Simulation summary

Q: What does PBE0-D3(BJ) give for gaseous GeMe2(NH2)2?
A: The d(Ge-C), centre to ligand is 1.936 Å, the d(Ge-N), centre to ligand is 1.848 Å, the IAO atomic charge at the Ge centre is 1.22 e and the Bader partial charge on the Ge centre is 1.91 e.